{"formula": "RbKSmNbO5", "sg": "#129", "xc": "DFT (r2SCAN)", "remark": "4f moments left out", "net magnetic moment μ [μB per atom]": 0.00}
{"formula": "NaAl(CO3)2", "sg": "R3", "xc": "DFT (r2SCAN)", "volume [Å³/atom]": 10.3}
{"formula": "LuOCl", "sg": "P4/nmm", "xc": "G0W0@r2SCAN (with r2SCAN's spin-orbit coupling added)", "calculated lowest direct G₀W₀ quasiparticle gap including SOC [eV]": 7.24, "lowest direct bandgap relative to the fundamental bandgap (one-shot GW with spin-orbit interaction) [eV]": 0.15}
{"formula": "V2ReO6", "sg": "#162", "xc": "DFT (r2SCAN)", "net magnetic moment μ [μB per atom]": 0.56}
{"formula": "Lu2MnCrO7", "sg": "P41", "xc": "r2SCAN+U", "remark": "the magnetic order is undecided", "maximum on-site magnetic moment [μ_B]": 2.72, "magnetization [T]": 0.49}
{"formula": "PbSnBr4", "sg": "#26", "xc": "r2SCAN+rVV10", "E_form [eV atom⁻¹]": -0.94}
{"formula": "HfZr2I6", "sg": "#12", "xc": "r2SCAN+rVV10", "E_form [eV atom⁻¹]": -0.98}
{"formula": "MnZn2", "sg": "P6/mmm", "xc": "DFT (PBE)", "net magnetic moment μ [μB per atom]": 0.00}
{"formula": "YBeO2F", "sg": "#63", "xc": "DFT (r2SCAN)", "net magnetic moment μ [μB per atom]": 0.00}
{"formula": "LiAlSiS4", "sg": "#82", "xc": "DFT (PBE)", "density [g/cm^3]": 2.12, "energy relative to the most stable decomposition products [meV atom⁻¹]": 33, "atomization energy per atom [eV atom⁻¹]": 4.12}
{"formula": "PbNi2F6", "sg": "#162", "xc": "r2SCAN+U", "calculated smallest direct gap [eV]": 4.66}
{"formula": "CsBeCl3", "sg": "#167", "xc": "r2SCAN+rVV10", "density [g/cm^3]": 2.12, "atomization energy per atom [eV atom⁻¹]": 3.65}
{"formula": "K2CuCoO4", "sg": "#82", "xc": "the learned potential PET-OMATPES, at its own relaxed structure and not DFT's", "volume after relaxation with a machine learning potential [Å³/atom]": 14.41, "MLIP formation energy (MLIP-relaxed structures) [eV atom⁻¹]": -1.278, "MLIP energy above competing phases (MLIP-relaxed structures) [meV atom⁻¹]": 64}
{"formula": "Ca3GdSb3", "sg": "#198", "xc": "DFT (r2SCAN)", "density [g/cm^3]": 5.08, "energy relative to the most stable decomposition products [meV atom⁻¹]": -17, "atomization energy per atom [eV atom⁻¹]": 3.83}
{"formula": "Cr3ReB4", "sg": "Imm2", "xc": "DFT (PBE)", "volume [Å³/atom]": 8.8}
{"formula": "MnFeO2(OH)2", "sg": "Fdd2", "xc": "r2SCAN+U", "maximum on-site magnetic moment [μ_B]": 3.93, "magnetization [T]": 0.00, "energetic preference for ferromagnetism over the lowest-lying alternative ordering [meV per magnetic atom]": -93}
{"formula": "Zr2B", "sg": "#194", "xc": "DFT (r2SCAN)", "net magnetic moment μ [μB per atom]": 0.00}
{"formula": "lithium gallium ditelluride", "sg": "#92", "xc": "r2SCAN+D4", "net magnetic moment μ [μB per atom]": 0.00}
{"formula": "KYGeS4", "sg": "#4", "xc": "an optimally tuned hybrid (PBE-based, with a spin-orbit correction)", "min. direct gap minus Eg (optimally tuned hybrid DFT) [eV]": 0.11}
{"formula": "Cs2KScBr6", "sg": "#14", "xc": "r2SCAN+rVV10", "E_form [eV atom⁻¹]": -2.05}
{"formula": "FeNbV2O8", "sg": "#10", "xc": "r2SCAN+U", "density [g/cm^3]": 4.96, "energy relative to the most stable decomposition products [meV atom⁻¹]": 25}
{"formula": "As2S3", "sg": "P4132", "xc": "DFT (r2SCAN)", "net magnetic moment μ [μB per atom]": 0.00}
{"formula": "MgNi6", "sg": "R-3", "xc": "DFT (r2SCAN)", "E_form [eV atom⁻¹]": 0.00}
{"formula": "CaCd2MnTe4", "sg": "#31", "xc": "r2SCAN+rVV10", "maximum on-site magnetic moment [μ_B]": 4.37, "magnetization [T]": 0.00, "energetic preference for ferromagnetism over the lowest-lying alternative ordering [meV per magnetic atom]": -4}